{"formula": "BiScO3 (bismuth scandate)", "sg": "No. 14", "xc": "r²SCAN shifted to the HSE06 gap", "static index of refraction (electronic only)": 2.25, "optical dielectric constant": 5.05, "index of refraction n for 589 nm light": 2.32, "zero-frequency electronic birefringence Δn(0)": 0.064, "birefringence at 589 nm": 0.071, "Abbe number (νd)": 22}
{"formula": "Cs2CdGeCl6", "sg": "Fm-3m", "xc": "r²SCAN+rVV10 shifted to the HSE06 gap", "static index of refraction (electronic only)": 1.96, "optical dielectric constant": 3.85, "index of refraction n for 589 nm light": 2.05, "Abbe number (νd)": 13, "photon energy at which the direct absorption coefficient reaches 1 μm⁻¹ [eV]": 3.53, "computed absorption threshold measured from the band-gap energy [eV]": 0.87}
{"formula": "NdBrCl2", "sg": "No. 11", "xc": "r²SCAN+rVV10 shifted to the HSE06 gap", "static index of refraction (electronic only)": 1.99, "optical dielectric constant": 3.95, "index of refraction n for 589 nm light": 2.03, "zero-frequency electronic birefringence Δn(0)": 0.055, "birefringence at 589 nm": 0.060, "Abbe number (νd)": 30}
{"formula": "Cs2HgCdF6", "sg": "No. 225", "xc": "r²SCAN shifted to the HSE06 gap", "static index of refraction (electronic only)": 1.61, "optical dielectric constant": 2.61, "index of refraction n for 589 nm light": 1.63, "Abbe number (νd)": 49, "photon energy at which the direct absorption coefficient reaches 1 μm⁻¹ [eV]": 5.45, "computed absorption threshold measured from the band-gap energy [eV]": 1.74}
{"formula": "Ba2LaGaSe5", "sg": "P-1", "xc": "r²SCAN+rVV10 shifted to the HSE06 gap", "static index of refraction (electronic only)": 2.40, "optical dielectric constant": 5.77, "index of refraction n for 589 nm light": 2.55, "zero-frequency electronic birefringence Δn(0)": 0.050, "birefringence at 589 nm": 0.062, "photon energy at which the direct absorption coefficient reaches 1 μm⁻¹ [eV]": 3.20}
{"formula": "AgCd5Cl12", "sg": "No. 12", "xc": "r²SCAN+rVV10 shifted to the HSE06 gap", "static index of refraction (electronic only)": 1.93, "optical dielectric constant": 3.72, "index of refraction n for 589 nm light": 2.06, "zero-frequency electronic birefringence Δn(0)": 0.179, "birefringence at 589 nm": 0.344, "photon energy at which the direct absorption coefficient reaches 1 μm⁻¹ [eV]": 1.67}
{"formula": "HgFe(SCN)4 (iron mercury thiocyanate)", "sg": "No. 82", "xc": "r²SCAN shifted to the HSE06 gap", "static index of refraction (electronic only)": 1.99, "optical dielectric constant": 3.96, "index of refraction n for 589 nm light": 2.12, "zero-frequency electronic birefringence Δn(0)": 0.279, "birefringence at 589 nm": 0.433, "photon energy at which the direct absorption coefficient reaches 1 μm⁻¹ [eV]": 2.51}
{"formula": "MgSnN2 (magnesium tin nitride)", "sg": "No. 122", "xc": "r²SCAN shifted to the HSE06 gap", "static index of refraction (electronic only)": 2.30, "optical dielectric constant": 5.28, "index of refraction n for 589 nm light": 2.53, "zero-frequency electronic birefringence Δn(0)": 0.019, "birefringence at 589 nm": 0.026, "photon energy at which the direct absorption coefficient reaches 1 μm⁻¹ [eV]": 2.19}
{"formula": "Ho6WO12", "sg": "No. 148", "xc": "r²SCAN shifted to the HSE06 gap", "static index of refraction (electronic only)": 2.02, "optical dielectric constant": 4.08, "index of refraction n for 589 nm light": 2.06, "zero-frequency electronic birefringence Δn(0)": 0.040, "birefringence at 589 nm": 0.042, "Abbe number (νd)": 32}
{"formula": "TlVBr4", "sg": "No. 12", "xc": "r²SCAN+U+rVV10 shifted to the HSE06 gap", "static index of refraction (electronic only)": 2.20, "optical dielectric constant": 4.86, "index of refraction n for 589 nm light": 2.44, "zero-frequency electronic birefringence Δn(0)": 0.271, "birefringence at 589 nm": 0.505, "photon energy at which the direct absorption coefficient reaches 1 μm⁻¹ [eV]": 2.00}
{"formula": "TlPbSeCl", "sg": "No. 160", "xc": "r²SCAN shifted to the HSE06 gap with spin–orbit coupling", "static index of refraction (electronic only)": 2.89, "optical dielectric constant": 8.36, "index of refraction n for 589 nm light": 3.46, "zero-frequency electronic birefringence Δn(0)": 0.004, "birefringence at 589 nm": 0.072, "photon energy at which the direct absorption coefficient reaches 1 μm⁻¹ [eV]": 1.30}
{"formula": "CaYInBr6", "sg": "No. 163", "xc": "r²SCAN+rVV10 shifted to the HSE06 gap", "static index of refraction (electronic only)": 1.91, "optical dielectric constant": 3.63, "index of refraction n for 589 nm light": 1.97, "zero-frequency electronic birefringence Δn(0)": 0.006, "birefringence at 589 nm": 0.004, "Abbe number (νd)": 18}
{"formula": "SrZrO3 (strontium zirconate)", "sg": "No. 74", "xc": "r²SCAN shifted to the HSE06 gap", "static index of refraction (electronic only)": 1.98, "optical dielectric constant": 3.93, "index of refraction n for 589 nm light": 2.02, "zero-frequency electronic birefringence Δn(0)": 0.019, "birefringence at 589 nm": 0.020, "Abbe number (νd)": 38}
{"formula": "AmGeO", "sg": "No. 166", "xc": "r²SCAN shifted to the HSE06 gap", "static index of refraction (electronic only)": 3.61, "optical dielectric constant": 13.1, "index of refraction n for 589 nm light": 3.16, "zero-frequency electronic birefringence Δn(0)": 0.477, "birefringence at 589 nm": 0.464, "photon energy at which the direct absorption coefficient reaches 1 μm⁻¹ [eV]": 1.52}
{"formula": "BaSr2OsO6(O2)", "sg": "No. 10", "xc": "r²SCAN shifted to the HSE06 gap", "static index of refraction (electronic only)": 2.59, "optical dielectric constant": 6.69, "index of refraction n for 589 nm light": 2.63, "zero-frequency electronic birefringence Δn(0)": 0.109, "birefringence at 589 nm": 0.516, "photon energy at which the direct absorption coefficient reaches 1 μm⁻¹ [eV]": 1.24}
{"formula": "TlYBeF6", "sg": "P21/m", "xc": "r²SCAN shifted to the HSE06 gap with spin–orbit coupling", "static index of refraction (electronic only)": 1.63, "optical dielectric constant": 2.66, "index of refraction n for 589 nm light": 1.65, "zero-frequency electronic birefringence Δn(0)": 0.016, "birefringence at 589 nm": 0.017, "Abbe number (νd)": 46}
{"formula": "Ag2Zn2F7", "sg": "No. 2", "xc": "r²SCAN shifted to the HSE06 gap", "static index of refraction (electronic only)": 2.21, "optical dielectric constant": 4.88, "index of refraction n for 589 nm light": 1.47, "zero-frequency electronic birefringence Δn(0)": 1.369, "birefringence at 589 nm": 0.610, "photon energy at which the direct absorption coefficient reaches 1 μm⁻¹ [eV]": 0.90}
{"formula": "C10H14N2O3", "sg": "No. 2", "xc": "r²SCAN+rVV10 shifted to the HSE06 gap", "static index of refraction (electronic only)": 1.85, "optical dielectric constant": 3.41, "index of refraction n for 589 nm light": 2.01, "zero-frequency electronic birefringence Δn(0)": 0.636, "birefringence at 589 nm": 0.965, "photon energy at which the direct absorption coefficient reaches 1 μm⁻¹ [eV]": 2.91}
{"formula": "RbErZnTe3", "sg": "No. 63", "xc": "r²SCAN+rVV10 shifted to the HSE06 gap", "static index of refraction (electronic only)": 2.55, "optical dielectric constant": 6.50, "index of refraction n for 589 nm light": 2.82, "zero-frequency electronic birefringence Δn(0)": 0.169, "birefringence at 589 nm": 0.302, "photon energy at which the direct absorption coefficient reaches 1 μm⁻¹ [eV]": 2.30}
{"formula": "Ba2AuO2Br", "sg": "No. 166", "xc": "r²SCAN+rVV10 shifted to the HSE06 gap", "static index of refraction (electronic only)": 1.92, "optical dielectric constant": 3.70, "index of refraction n for 589 nm light": 1.98, "zero-frequency electronic birefringence Δn(0)": 0.013, "birefringence at 589 nm": 0.012, "Abbe number (νd)": 23}
{"formula": "RbLiNpCl6", "sg": "P-31c", "xc": "r²SCAN+rVV10 shifted to the HSE06 gap", "static index of refraction (electronic only)": 1.65, "optical dielectric constant": 2.74, "index of refraction n for 589 nm light": 1.68, "zero-frequency electronic birefringence Δn(0)": 0.014, "birefringence at 589 nm": 0.017, "Abbe number (νd)": 36}
{"formula": "BaCuCmTe3", "sg": "No. 63", "xc": "r²SCAN+rVV10 shifted to the HSE06 gap", "static index of refraction (electronic only)": 2.88, "optical dielectric constant": 8.31, "index of refraction n for 589 nm light": 3.32, "zero-frequency electronic birefringence Δn(0)": 0.125, "birefringence at 589 nm": 0.279, "photon energy at which the direct absorption coefficient reaches 1 μm⁻¹ [eV]": 1.62}
{"formula": "CsTlAgCl3", "sg": "No. 11", "xc": "r²SCAN+rVV10 shifted to the HSE06 gap", "static index of refraction (electronic only)": 1.80, "optical dielectric constant": 3.24, "index of refraction n for 589 nm light": 1.84, "zero-frequency electronic birefringence Δn(0)": 0.028, "birefringence at 589 nm": 0.034, "Abbe number (νd)": 26}
{"formula": "Ca(N2H4)2(BH4)2", "sg": "No. 12", "xc": "r²SCAN+rVV10 shifted to the HSE06 gap", "static index of refraction (electronic only)": 1.61, "optical dielectric constant": 2.60, "index of refraction n for 589 nm light": 1.63, "zero-frequency electronic birefringence Δn(0)": 0.043, "birefringence at 589 nm": 0.044, "Abbe number (νd)": 54}
{"formula": "BiF3", "sg": "P-3c1", "xc": "r²SCAN shifted to the HSE06 gap with spin–orbit coupling", "static index of refraction (electronic only)": 1.93, "optical dielectric constant": 3.72, "index of refraction n for 589 nm light": 1.97, "zero-frequency electronic birefringence Δn(0)": 0.015, "birefringence at 589 nm": 0.018, "Abbe number (νd)": 32, "expt.": "BiF3 (phase not stated): refractive index 1.74 (at 589 nm)"}
{"formula": "NaMn(SO4)2", "sg": "No. 12", "xc": "r²SCAN+U shifted to the HSE06 gap", "static index of refraction (electronic only)": 1.73, "optical dielectric constant": 2.99, "index of refraction n for 589 nm light": 1.78, "zero-frequency electronic birefringence Δn(0)": 0.132, "birefringence at 589 nm": 0.176, "Abbe number (νd)": 13}
{"formula": "BeMoF5", "sg": "No. 15", "xc": "r²SCAN+U shifted to the HSE06 gap", "static index of refraction (electronic only)": 1.51, "optical dielectric constant": 2.29, "index of refraction n for 589 nm light": 1.53, "zero-frequency electronic birefringence Δn(0)": 0.035, "birefringence at 589 nm": 0.041, "Abbe number (νd)": 54}
{"formula": "C18H16Cl2N2O10", "sg": "No. 2", "xc": "r²SCAN+rVV10 shifted to the HSE06 gap", "static index of refraction (electronic only)": 1.75, "optical dielectric constant": 3.07, "index of refraction n for 589 nm light": 1.80, "zero-frequency electronic birefringence Δn(0)": 0.372, "birefringence at 589 nm": 0.419, "Abbe number (νd)": 19}
{"formula": "Y4C7", "sg": "No. 14", "xc": "r²SCAN shifted to the HSE06 gap", "static index of refraction (electronic only)": 3.33, "optical dielectric constant": 11.1, "index of refraction n for 589 nm light": 3.66, "zero-frequency electronic birefringence Δn(0)": 0.780, "birefringence at 589 nm": 0.115, "photon energy at which the direct absorption coefficient reaches 1 μm⁻¹ [eV]": 1.36}
{"formula": "CsK2Bi2Br9", "sg": "No. 150", "xc": "r²SCAN+rVV10 shifted to the HSE06 gap", "static index of refraction (electronic only)": 2.05, "optical dielectric constant": 4.22, "index of refraction n for 589 nm light": 2.19, "zero-frequency electronic birefringence Δn(0)": 0.025, "birefringence at 589 nm": 0.034, "Abbe number (νd)": 9.6}
{"formula": "Li3ScI6", "sg": "No. 5", "xc": "r²SCAN shifted to the HSE06 gap with spin–orbit coupling", "static index of refraction (electronic only)": 2.09, "optical dielectric constant": 4.35, "index of refraction n for 589 nm light": 2.19, "zero-frequency electronic birefringence Δn(0)": 0.020, "birefringence at 589 nm": 0.028, "Abbe number (νd)": 13}
{"formula": "TlCeS2Cl", "sg": "No. 11", "xc": "r²SCAN+rVV10 shifted to the HSE06 gap", "static index of refraction (electronic only)": 2.50, "optical dielectric constant": 6.23, "index of refraction n for 589 nm light": 3.02, "zero-frequency electronic birefringence Δn(0)": 0.278, "birefringence at 589 nm": 0.527, "photon energy at which the direct absorption coefficient reaches 1 μm⁻¹ [eV]": 2.08}